First-principles data

According to r2SCAN+U, MoMnBaO6 [No. 149] has a B/G ratio of 2.44, a longitudinal wave speed c_L of 5.62 km/s, a transverse elastic wave velocity v_t of 2.89 km/s, an average sound speed v_avg of 3.24 km/s, a Debye temperature (Θ_D) of 396 K and a theoretical minimum κ_L of 1.1 W/(m K).
According to r2SCAN+rVV10, Ba2Cu3AgSb4 [P-4m2] (remark: metallic, and in good metals electrons carry most of the heat) has a B/G ratio of 2.22, a longitudinal wave speed c_L of 3.79 km/s, a transverse elastic wave velocity v_t of 2.01 km/s, an average sound speed v_avg of 2.25 km/s, a Debye temperature (Θ_D) of 232 K and a theoretical minimum κ_L of 0.52 W/(m K).
At the r2SCAN+U level, CaMn2HfO6 [R3] shows a B/G ratio of 2.18, a longitudinal wave speed c_L of 6.25 km/s, a transverse elastic wave velocity v_t of 3.33 km/s, an average sound speed v_avg of 3.72 km/s, a Debye temperature (Θ_D) of 490 K and a theoretical minimum κ_L of 1.4 W/(m K).
At the r2SCAN+U level, PdCrF6 [R-3] shows a B/G ratio of 1.51, a longitudinal wave speed c_L of 4.50 km/s, a transverse elastic wave velocity v_t of 2.67 km/s, an average sound speed v_avg of 2.96 km/s, a Debye temperature (Θ_D) of 385 K and a theoretical minimum κ_L of 1.0 W/(m K).